BaTeSe2 in P2/m, No. 10; r2SCAN+rVV10; m*_DOS (electrons) 0.33 m0; effective conduction band density of states (300 K) 4.7e+18 cm^-3; E_CB2 − E_CB1 1.27 eV; effective mass (holes) 0.45 m0; effective hole mass for density of states calculations 0.75 m0; valence band effective density of states Nv at 300 K 1.6e+19 cm^-3
Y3IrPd2 in Cmmm; r2SCAN; width of the hyperbolic frequency range 0.00 eV; mean interband ε″ (800–2500 nm) 22
Y3Pd2 in R-3; r2SCAN; occupation n_4d per Y atom 1.9; occupied Y 4d band center relative to the Fermi level -1.92 eV; occupation n_4d per Pd atom 9.3; occupied Pd 4d band center relative to the Fermi level -3.62 eV
CsMgAuS2 in Cmme, No. 67; r2SCAN+rVV10; minimum gold–sulfur bond distance d_min 2.33 Å; minimum magnesium–sulfur bond distance d_min 2.47 Å; minimum cesium–sulfur bond distance d_min 3.51 Å